Simulation summary

amorphous InGaZnO4 of low density (5.24 g/cm³), In atom (neighbours O at 2.07, 2.08, 2.16 and 2.18 Å; nearest metal In at 3.15 Å; 1.9 Å from the defect) at an O vacancy (charge +1; the missing O was bonded to 2 In and 1 Ga; nearest metals In at 1.9 Å, In at 2.0 Å, Ga at 2.1 Å, Ga at 2.9 Å and In at 3.5 Å) / r²SCAN (remark: not checked against measurements; a learned potential made the glass; this method's Ga and In couplings were 30 to 70% too small in two measured radicals; the isotropic part lacks core polarization; this form is never the stable one in HSE06) / isotropic ¹¹⁵In HFCC: 1030 MHz / ¹¹⁵In hyperfine interaction along the principal axis of weakest coupling: 972 MHz / middle eigenvalue of the In-115 hyperfine matrix (ordered by magnitude): 980 MHz / ¹¹⁵In A-tensor principal value (largest by absolute value): 1138 MHz
α-quartz SiO2 in P3_221, Sb substitutional on Si, μ_tot(q = +1) = 0 μB, μ_tot(q = 0) = 1 μB / r²SCAN (remark: such values missed their lab check) / ΔE_rel at q = +1, initial geometry q = 0: 1.88 eV / ΔE_rel at q = 0, initial geometry q = +1: 1.65 eV